Calculated properties

HSE03 run on monoclinic KGeH3 (P21/m, no. 11), substitutional indium on the germanium site (In_Ge), site fraction 1/6 finished: theoretical gap between filled and empty levels = 0.992 eV, net spin moment of the cell = 1 μB, largest spin moment on one atom = 0.038 μB
DFT (PBEsol) run on In5GaP3As3 (Cm) finished: theoretical gap between filled and empty levels = 0.123 eV
DFT (LDA) run on trigonal GaAl5N3P3 (P3m1, no. 156) finished: theoretical gap between filled and empty levels = 0.000 eV
vdW-DF3-opt2 run on monoclinic Ga3Al5N4P4 (Pm, no. 6) finished: theoretical gap between filled and empty levels = 0.000 eV